First-principles data

Q: What does HSE06 give for Mg2ZnO3 (P4/nmm)?
A: The theoretical E$_g$^dir is 4.931 eV.

Task: estimate the HSE06 result for the (100) Sn$_2$Te$_5$ surface (C2/m) (film thickness 17.5 Å).
Answer: theoretical E$_g$^dir 1.261 eV

Q: What does HSE06 give for the (010) surface of NaAgF2 (R-3m) (9.8 Å film)?
A: The theoretical E$_g$^dir is 3.605 eV.

Q: What does HISS give for the (010) BaCuSbSe$_3$ surface (P2$_1$/m) (film thickness 4.1 Å)?
A: The theoretical E$_g$^dir is 2.680 eV.

Q: What does HSE03 give for AlO$_4$W (C2/m)?
A: The theoretical E$_g$^dir is 2.141 eV.

Q: What does HSE06 give for the (100) Cd$_2$S$_4$SeZn$_3$ surface (I$\bar{4}$m2) (film thickness 5.9 Å)?
A: The theoretical E$_g$^dir is 2.777 eV.

Task: estimate the HISS result for the (010) CdPb$_3$SSe$_3$ surface (Cm) (film thickness 6.3 Å).
Answer: theoretical E$_g$^dir 1.248 eV

Task: estimate the HSE06 result for the (100) surface of CuAsSe (Pnma) (17.4 Å film) (remark: doubtful).
Answer: theoretical E$_g$^dir 0.242 eV

Q: What does r²SCAN+D3(BJ) give for GaS (Pnnm)?
A: The theoretical E$_g$^dir is 2.452 eV.
Experiment gives GaS (phase not stated) a smallest direct gap of 3.05 eV (single crystal, 77 K).

Q: What does r²SCAN give for the (11-20) surface of Y2PtTe (R-3m) (4.1 Å film) (remark: doubtful: the gap is so narrow that the bands may be crossed or inverted)?
A: The theoretical E$_g$^dir is 0.227 eV.

Q: What does GGA-PBEsol give for the (001) CaLiSb surface (Pnma) (film thickness 8.2 Å)?
A: The theoretical E$_g$^dir is 0.954 eV.

Q: What does r²SCAN+D3(BJ) give for the (10$\bar{1}$1) ilmenite-type GeO$_3$Zn surface (R$\bar{3}$) (film thickness 12.4 Å)?
A: The theoretical E$_g$^dir is 2.454 eV.

Q: What does HSE06 give for the (010) surface of Pb3SnSe2Te2 (Cm) (6.6 Å film)?
A: The theoretical E$_g$^dir is 0.964 eV.

Q: What does HSE06 give for NaSr3Sb2H (Immm)?
A: The theoretical E$_g$^dir is 1.617 eV and the directionally averaged hole effective mass (harmonic mean) is 0.406 m0.

Q: What does HSE06 give for a thin (11$\bar{2}$0)-oriented layer of RbS$_2$Sc (t ≈ 10 Å, outermost Rb atoms replaced with Cs)?
A: The theoretical E$_g$^dir is 2.752 eV.

Q: What does HSE12 give for the (11$\bar{2}$0) HgS$_3$Te$_2$Zn$_4$ surface (R3m) (film thickness 4.1 Å)?
A: The theoretical E$_g$^dir is 3.425 eV.

Q: What does HSE06 give for CuLaSe$_3$Sr (P2$_1$/m)?
A: The theoretical E$_g$^dir is 1.549 eV.

Task: estimate the HSE06 result for Pb2HgF6 (Immm).
Answer: theoretical E$_g$^dir 4.444 eV

Task: estimate the GGA-PBEsol result for the (110) surface of Hg2SSe (I-42d) (10.6 Å film).
Answer: theoretical E$_g$^dir 0.402 eV

Task: estimate the HSEsol+SOC result for the (110) surface of Pb6S5Te (P2/m) (11.0 Å film).
Answer: theoretical E$_g$^dir 0.876 eV

Task: estimate the HSE06 result for AuBa$_2$N (R3m).
Answer: theoretical E$_g$^dir 1.471 eV

Task: estimate the r²SCAN+rVV10+SOC result for the (110) As$_2$GaK$_2$Li surface (Cmce) (film thickness 4.8 Å).
Answer: theoretical E$_g$^dir 1.270 eV

Task: estimate the WC result for the (11$\bar{2}$0) CSScY surface (R3m) (film thickness 3.6 Å).
Answer: theoretical E$_g$^dir 1.667 eV

Q: What does GGA-PBEsol give for the (11-20) surface of MgSn4Te5 (R-3m) (8.8 Å film)?
A: The theoretical E$_g$^dir is 0.922 eV.

Q: What does rev-vdW-DF2 give for S$_2$Sb$_2$Te (R$\bar{3}$m)?
A: The theoretical E$_g$^dir is 0.759 eV.

Q: What does rSCAN give for the (010) surface of Ga3PAs2 (Cc) (17.8 Å film)?
A: The theoretical E$_g$^dir is 1.367 eV.

Task: estimate the evGW0@r²SCAN result for S$_8$TiZr$_3$ (R$\bar{3}$m).
Answer: theoretical E$_g$^dir 1.750 eV

Task: estimate the r²SCAN result for the (11$\bar{2}$0) CSY$_2$ surface (P6$_3$/mmc) (film thickness 5.5 Å).
Answer: theoretical E$_g$^dir 0.436 eV

Task: estimate the HSE12s result for the (110) O$_7$P$_2$Sr$_2$ surface (C2/m) (film thickness 5.7 Å).
Answer: theoretical E$_g$^dir 5.571 eV

Task: estimate the r²SCAN result for the (010) Cd$_4$S$_3$Se$_2$Zn surface (Cm) (film thickness 6.2 Å).
Answer: theoretical E$_g$^dir 2.127 eV

Task: estimate the HSE06 result for the (100) Ba$_2$HPPd surface (P2$_1$/m) (film thickness 13.0 Å).
Answer: theoretical E$_g$^dir 0.684 eV

Q: What does HSE06 give for the (010) Cl$_3$I$_2$In$_5$ surface (C2/m) (film thickness 9.5 Å)?
A: The theoretical E$_g$^dir is 2.923 eV.